Simulation summary

diamond cubic silicon, substitutional Tl impurity (Tl_{Si}), charge 0, spin 1/2, about C3v symmetry, nucleus: Si with 4 Si at 2.35 to 2.36 Å, 5.82 Å from the atom with the most spin, mean of 3 alike
functional: r2SCAN on HSE06 geometries
remark: probably depends on the cell's size
spin density integrated over the atom's Voronoi cell: 0.011 electrons

β-Ga2O3 [C2/m], Mn on Ga's site, charge 0, spin 2, on the Ga site with 6 O at a mean 2.00 Å, about C1 symmetry, nucleus: Mn with 6 O at 1.92 to 2.21 Å, part of the defect and with the most spin
functional: HSE06
spin density integrated over the atom's Voronoi cell: 3.775 electrons
Ns↑ − Ns↓ in the atom's PAW sphere: 0.022 electrons
site-projected net spin of p character (PAW sphere): 0.027 electrons
d-projected spin magnetization within the atom's PAW sphere: 3.712 electrons

alpha-quartz silica, F–F defect pair (F_{i}–F_{i}), charge -1, spin 1/2, about C1 symmetry, nucleus: F with 1 Si at 1.66 Å, part of the defect, 3.49 Å from the atom with the most spin
functional: PBEsol on HSE06 geometries
remark: this charge is never the stable one; HSE06, which gave the structure, may spread the hole too far
spin density integrated over the atom's Voronoi cell: 0.023 electrons

4H-SiC [P63mc], Mg on Si's site, 4H polytype, charge 0, spin 1, on the quasi-cubic site of Si, about Cs symmetry, nucleus: Si with 4 C at 1.85 to 1.90 Å, 3.76 Å from the atom with the most spin, mean of 2 alike
functional: PBEsol on HSE06 geometries
spin density integrated over the atom's Voronoi cell: 0.011 electrons

orthorhombic disilicon dinitride oxide (Si2N2O) [Cmc21], vacant O site (Vac_{O}), charge -1, spin 1/2, about C1 symmetry, nucleus: Si with 3 N at 1.79 to 1.83 Å and 1 Si at 2.38 Å, 2.38 Å from the atom with the most spin
functional: DD-PBE0 on HSE06 geometries
spin density integrated over the atom's Voronoi cell: 0.263 electrons

α-alumina, N–C defect pair (N_{O}–C_{O}), charge +2, spin 1/2, about C1 symmetry, nucleus: Al with 5 O at 1.86 to 2.00 Å and 1 N at 1.96 Å, 2.86 Å from the atom with the most spin
functional: DD-PBE0 on HSE06 geometries
spin density integrated over the atom's Voronoi cell: 0.011 electrons

monoclinic HfO2 [P21/c], Mo on Hf's site, charge -3, spin 1/2, about C1 symmetry, nucleus: Mo with 5 O at 2.04 to 2.27 Å and 1 Hf at 2.74 Å, part of the defect and with the most spin
functional: DD-PBE0 on HSE06 geometries
remark: this charge is never the stable one
spin density integrated over the atom's Voronoi cell: 0.985 electrons

rutile titanium dioxide, H interstitial (H_{i}), charge 0, spin 1/2, about C1 symmetry, nucleus: Ti with 6 O at 1.91 to 2.00 Å, 3.5 Å from the atom with the most spin
functional: r2SCAN on HSE06 geometries
spin density integrated over the atom's Voronoi cell: 0.032 electrons

β-silicon nitride, O–vacancy defect pair (O_{i}–Vac_{Si}), charge +3, spin 1/2, about C1 symmetry, nucleus: Si with 4 N at 1.71 to 1.89 Å, 2.91 Å from the atom with the most spin
functional: HSE06
spin density integrated over the atom's Voronoi cell: 0.011 electrons
Ns↑ − Ns↓ in the atom's PAW sphere: 0.001 electrons
site-projected net spin of p character (PAW sphere): 0.003 electrons
d-projected spin magnetization within the atom's PAW sphere: 0.003 electrons

monoclinic HZO (HfZrO4) [Pc], La on the Hf site (La_{Hf}), polar orthorhombic phase, Hf and Zr in alternate (001) planes, charge 0, spin 1/2, about C1 symmetry, nucleus: La with 8 O at 2.22 to 3.03 Å, part of the defect, 4.7 Å from the atom with the most spin
functional: PBEsol on HSE06 geometries
remark: a lower, rearranged state exists; the defect's images may have set the spin's place
spin density integrated over the atom's Voronoi cell: 0.013 electrons

wurtzite gallium nitride [P63mc], W interstitial (W_{i}), charge +3, spin 1/2, about Cs symmetry, nucleus: W with 5 N at 1.97 to 2.49 Å and 1 Ga at 2.40 Å, part of the defect and with the most spin
functional: r2SCAN on HSE06 geometries
spin density integrated over the atom's Voronoi cell: 0.828 electrons

zinc-blende SiGe [F-43m], Si self-interstitial (Si_{i}), an ordered alloy, charge +1, spin 1/2, about C1 symmetry, nucleus: Ge with 5 Si at 2.39 to 2.76 Å and 2 Ge at 2.49 to 2.77 Å, part of the defect, 2.39 Å from the atom with the most spin
functional: PBEsol on HSE06 geometries
remark: this charge is never the stable one; sensitive to the k-mesh
spin density integrated over the atom's Voronoi cell: 0.029 electrons